Simulation summary

With PBE+D3(BJ), we obtain for MoSeTe (space group P2₁/m, no. 11) ((001)-plane biaxial strain: +1.6%, cell clamped out of plane) a density of states N(E) averaged over approximately E_F ± 0.4 eV of 0.369 states/eV per atom, an E(ε) − E(0) of 6.527 meV per atom and a direction-averaged in-plane stress σ_ip (positive for tension) of 2.928 GPa.